Computed values

- CoSi2 (space group Fm-3m), fluorite-type structure, in tension along [100], other stresses relaxed: r2SCAN meta-GGA (remark: run without spin, though a magnetic state lies lower at the highest stress; past the first instability in r2SCAN) lateral strain ε_lat normal to the plane containing the load axis and [010] at 45% longitudinal tensile strain -9.2 %, lateral strain ε_lat normal to the plane containing the load axis and [010] at 47.5% longitudinal tensile strain -9.4 %, lateral strain ε_lat normal to the plane containing the load axis and [010] at 50% longitudinal tensile strain -9.6 %, lateral strain ε_lat normal to the plane containing the load axis and [010] at 52.5% longitudinal tensile strain -9.7 %, lateral strain ε_lat normal to the plane containing the load axis and [010] at 55% longitudinal tensile strain -9.9 %, lateral strain ε_lat normal to the plane containing the load axis and [010] at 57.5% longitudinal tensile strain -10.0 %
- amorphous indium gallium zinc oxide with an atomic ratio of In:Ga:Zn = 5:1:3, O atom (bonded to 2 In and 2 Zn at 1.89 to 2.29 Å), no defects, quench #4: HSE06 on r²SCAN geometries (remark: such values missed their lab check; a learned potential made the glass) nuclear quadrupole coupling constant C_Q of ¹⁷O 2.01 MHz
- coincidence interface of Ru(0001) with Si-terminated 3C-SiC(111), surface cell ratio 4:3, misorientation 30°, ε1 = 1.4% and ε2 = 1.4% in SiC: r2SCAN meta-GGA (remark: an idealized interface) shortest Ru-C distance across the interface 2.71 angstrom, shortest Ru-Si distance across the interface 2.44 angstrom
- clean α-Al2O3(0001) slab, C atom (in C2H5; bonded to 2 H and C, and to Al of the surface) of reacted ZnEt2 (split into C2H5Zn (on O) and C2H5 (on Al)), θ = 0.73 nm⁻²: r²SCAN+rVV10 (remark: other products may be lower) carbon–hydrogen bond length 1.10 angstrom, r(C-C) 1.54 angstrom, adsorbate–substrate bond distance d(C–Al) 1.97 angstrom, height h above the top non-H atom of the adsorbate-free slab 2.5 angstrom
- amorphous Si3N4 surface with 4.3 NH2 nm⁻² and 4.3 NH nm⁻², reaction [C4H10O3Si]H* + HfCp(NMe2)3 → [C4H10O3Si]Hf(C5H5)(NMe2)2* + HNMe2 (HfCp(NMe2)3 = (cyclopentadienyl)tris(dimethylamido)hafnium) at a full inhibitor layer of butyltrihydroxysilane (bound by Si(nBu)(OH)3 + NH2* → SiC4H11O3* + NH3; 3.4 per nm²), less one molecule per cell,, supercell area of 1.16 nm²: HSE06-D3(BJ)//r²SCAN+rVV10 (remark: not checked against measurements; its edge-sharing tetrahedra may be unusually reactive; one patch of a glass that a learned potential made; the reference layer relaxed to a lower form; the slab has a lower form) transition-state energy relative to the separated reactants -1.05 eV, surface reaction barrier starting from the adsorbed state 0.11 eV, E(adsorbed products) − E(separated reactants) -1.73 eV, ΔE_r for non-interacting reactants going to non-interacting products -1.47 eV
- CH3CH2OH(a) → CH3CH2O(a) + H(a) on the Mo(110) surface with a preadsorbed bromine density of 5.3 atoms/nm², A = 1.12 nm²: optB88-vdW//rev-vdW-DF2 (remark: the same calculation in rev-vdW-DF2 missed its lab check on clean surfaces' barriers; the layer rearranges into a higher form than its reference, and a lower one may exist) activation energy from the adsorbed reactant 0.53 eV, activation energy of the reverse reaction from the separately adsorbed products 1.70 eV, transition-state destabilization relative to the clean surface, both energies referenced to the gas (positive = less stable) 0.40 eV
- 4H-SiC(0001), with one H on each top Si atom, reaction Si-H* + HfCl4 → Si-HfCl3* + HCl (ligand exchange on a hydrogen-ended surface), surface supercell of 0.98 nm²: r²SCAN+rVV10 (remark: on the hexagonally stacked one of this polytype's two terraces) r(Hf-Si), bond formed, in the product geometry 2.89 angstrom
- sinoite (Si2ON2), Sc(Si): DD-RSH-CAM (remark: a lower state may be missing; a further charge may be stable; this method missed its lab check) maximum stable charge state 1 e, lowest thermodynamically stable charge state -3 e
- gaseous Mg(SiH3)Cl, name: chloro(silyl)magnesium: ωB97M-V//ωB97X-D3(BJ) (remark: not checked against measurements) first vertical ionization energy 9.76 eV, adiabatic ionization energy (AIE) 9.07 eV, EA (vertical) 0.11 eV, AEA 0.75 eV, E(neutral) − E(anion) at the anion's equilibrium geometry 1.38 eV
- gas-phase protolysis Pt(MeCp)(CH3)3 + N2H4 → Pt(NH2NH)(CH3)3 + MeCpH, MeCpH: 1-methylcyclopentadiene: r²SCAN-D4//ωB97X-D3(BJ) (remark: the same calculation in ωB97M-V missed its lab check on transition metals' reaction enthalpies) ΔH of reaction at 298 K 121.4 kJ mol⁻¹
- h-BN, N(B), defect charge 0, lattice constants taken from experiment: r2SCAN meta-GGA (remark: such values missed their lab check, which had only other elements) initial-state E_B(defective) − E_B(pristine) for B 1s, averaged over 6 atoms 2.5 Å from the defect center 0.20 eV, initial-state E_B(defective) − E_B(pristine) for B 1s, averaged over 2 atoms 3.3 Å from the defect center -0.08 eV
- the gas-phase ion-pair formation e⁻ + GaMe(Me-amd) → Ga(Me-amd)⁺ + CH3⁻ + e⁻, Me-amd: N,N'-dimethylacetamidinato: ωB97M-V//ωB97X-D3(BJ) (remark: not checked against measurements) thermochemical reaction threshold ΔE(0 K) 8.51 eV
- reactant complex (RC) of the protolysis GaF3(g) + HI(g) → GaF2I(g) + HF(g), singlet spin state: PW6B95-D3(BJ)//ωB97X-D3(BJ) (remark: not checked against measurements) relative enthalpy ΔH at 298 K (isolated reactants taken as zero) -44.4 kJ mol⁻¹
- gaseous S(O)H, name: hydridooxosulfur: ωB97X-D3(BJ) Hirshfeld atomic charge of S 0.20 e, Hirshfeld atomic charge of O -0.26 e, Hirshfeld atomic charge of H 0.06 e, Hirshfeld spin population on the S atom 0.52, Hirshfeld spin population on the O atom 0.46, Hirshfeld spin population on the H atom 0.02
- gas-phase dissociation CNMe⁺ → CH2NC + H⁺, parent molecule: methyl isocyanide: ωB97M-V//ωB97X-D3(BJ) (remark: not checked against measurements) dissociation energy at 0 K 6.05 eV
- gas-phase ion-pair formation e⁻ + Ta(CH2Ph)Cl4 → Ta(CH2Ph)Cl3⁺ + Cl⁻ + e⁻: ωB97M-V//ωB97X-D3(BJ) (remark: not checked against measurements) thermochemical reaction threshold ΔE(0 K) 6.51 eV
- gaseous InF2Cl⁻, doublet, anion of: chlorodifluoroindium: ωB97X-D3(BJ) Hirshfeld atomic charge of In 0.32 e, Hirshfeld atomic charge of each F -0.45 e, Hirshfeld atomic charge of Cl -0.43 e, Hirshfeld spin population on the In atom 0.74, Hirshfeld spin population on each F atom 0.07, Hirshfeld spin population on the Cl atom 0.11
- the aqueous conversion of [Pb(C2H3O2)(H2O)3]⁺ (roughly square pyramidal, singlet, ligand bound by 2 carboxyl O) to [Pb(C2H3O2)(H2O)2]⁺ (pyramidal, with the ion at the apex, singlet, ligand bound by 2 carboxyl O), balanced by liquid water; ligand, in any protonation state: acetate: ωB97M-V/SMD//B3LYP-D4 with no outer waters (remark: not checked against measurements) ΔG°(25 °C) 1.4 kJ mol⁻¹
- antipolar Hf0.5Zr0.5O2 (orthorhombic, Pbca, No. 61) with cation-site occupancies of 12.5% Y and 6.25% Ge and a compensating O-site vacancy fraction of 3.12%, σ = 0, single SQS configuration, Hf13Zr13Y4Ge2O62: DFT-LDA (remark: not checked against measurements) energy difference from the polar Pca2_1 phase, E − E(Pca2_1) 3.5 meV per formula unit
- HfO2 in the polar orthorhombic Pca2_1 phase, pinned to the (001) surface mesh of the polar phase at -3% biaxial strain, own lowest-energy film orientation: r²SCAN+rVV10 (remark: not checked against measurements) shortest edge length of the pseudo-cubic unit cell 4.868 angstrom, pseudocubic lattice parameter b_pc, with a_pc ≤ b_pc ≤ c_pc 5.074 angstrom, largest of the three pseudocubic cell lengths 5.284 angstrom
- the reaction SiHOCH(CH3)2* → CH3CH(CH3)O* + SiH* on Si-terminated C49-TiSi2(021) (axes a < c < b): harmonic transition-state theory on optB88-vdW//rev-vdW-DF2 (remark: the same calculation in rev-vdW-DF2 missed its lab check on barriers) 300 °C reverse rate constant per site at unit coverages, log10(k/s⁻¹) 4.5
- an isolated pair of neutral V and Ru atoms, lowest electronic state found, positive if the Ru end is positive: scalar-relativistic r²SCAN dipole moment at a separation of 0.25 Å 1.05 D, dipole moment at a separation of 0.3 Å 1.31 D, dipole moment at a separation of 0.35 Å 0.37 D, dipole moment at a separation of 0.4 Å -1.32 D, dipole moment at a separation of 0.45 Å -3.19 D, dipole moment at a separation of 0.5 Å 1.69 D
- Ru in place of one Si atom in the top plane of the Si-terminated Mo3Si(110) surface: rev-vdW-DF2 height of Ru relative to the top atomic plane of the clean surface 0.14 angstrom, shift of Ru from its lattice site 0.17 angstrom, d_min(Ru–Mo) 2.59 angstrom, net Bader charge of Ru -0.59 e, maximum atomic displacement d_max in the host 0.09 angstrom
- Ti-site-substituted SrTiO3 in the perovskite structure (1 Hf per 4 f.u.), epitaxial (001) film, +3% in-plane biaxial strain, P2 symmetry, axes a_pc ≤ b_pc: DFT (PBEsol) (remark: not checked against measurements; for one orientation of the dopants; its symmetry isn't settled) length of lattice vector a 4.060 angstrom, cell parameter along the b axis 4.060 angstrom, lattice constant c 3.851 angstrom, cell volume per formula unit 63.47 Å3, mean metal–anion–metal bridging angle between octahedra 164.2 degrees, maximum deviation of the cell angles from 90° 0.1 degrees